Calculated properties

Compound & Symmetry & System & Method & Remark & Result \\
\hline
Ba(ClO$_{3}$)$_{2}$·H$_{2}$O & C2/c, monoclinic & K$_{\mathrm{Ba}}$ center & r²SCAN with HSE06 band edges & further charges may be stable & (0/1-) thermodynamic transition level above the valence band edge 1.77 eV; (0/1-) thermodynamic transition level below the conduction band edge 5.33 eV \\
Cd$_{2}$SnSiAs$_{4}$ & I$\bar{4}$, tetragonal & In$_{\mathrm{Cd}}$ center, on the 2a site, fractional coordinates 0, 0, 0 & r²SCAN+rVV10 with HSE06 band edges & - & (1+/0) thermodynamic transition level above the valence band edge 0.91 eV; (1+/0) thermodynamic transition level below the conduction band edge 0.00 eV \\